Formula; Symmetry; System; expt.; Functional; Remark; Result
β-gallium oxide; #12; (100) slab, film thickness 11.9 Å; bulk Ga2O3 (β, C2/m): optical gap 4.7 eV (single crystal, (100) face, UV transmission); PBE0@PBE; -; calculated band gap 4.73 eV
Li2TaSbO6; #146; point defect V_Li^0 (site 1 of 2), simulation box of 40 atoms; -; LDA; -; "mean outward shift of the defect site's first shell of neighbours 0.112 Å; largest shift of a host atom 0.116 Å"
HgS (mercury sulfide); -; (110) thin film, ~12 Å thick, outermost S replaced by Se; -; GGA-PBEsol; -; electron affinity 4.97 eV
In2PAs; #160; -; -; GGA-PBEsol; -; "lattice constant a 4.230 Å; lattice constant c 41.45 Å; density 5.205 g/cm³; mean distance to the nearest neighbour 2.575 Å; shortest distance between two atoms 2.548 Å"
Ni3FePd5Co3; P31m; -; -; GGA-PBE; -; volume 13.1 Å³/atom
Cd2ZnSe3; I-4m2; (100) surface, 4.3 Å film; -; PBE+D3(BJ); doubtful: it includes the strain energy of another functional's geometry; surface energy 0.45 J/m2
Ti3Co3SiGe2; P-6; -; -; MACE-MPA-0 (machine-learned potential); -; volume 13.5 Å³/atom
Nd3InN; #221; -; -; r2SCAN+rVV10; -; "density of states within about 0.4 eV of the Fermi level 2.459 states/eV per atom; spin polarisation near the Fermi level 73.87 %; largest spin moment on one atom 3.062 μB"
Ta2AsP; P-6m2; -; -; PET-OMat-S (machine-learned potential); -; formation energy -0.72 eV/atom
ScInAl2O6; #146; point defect Sn_Al (site 1 of 2), 1/8 substitution; -; r²SCAN; doubtful; "net spin moment of the cell 0.407 μB; largest spin moment on one atom 0.031 μB"
ScIn5N6; #146; point defect C_N (site 3 of 4), 1/12 substitution; -; r²SCAN; -; "lattice constant a 6.184 Å; lattice constant c 16.93 Å; mean distance from the doped site to its 4 nearest neighbours 2.200 Å; change in volume per atom 0.876 %"
Sn3Si; P3m1; -; -; PBE+D3(BJ); doubtful: it includes the strain energy of another functional's geometry; formation energy 0.14 eV/atom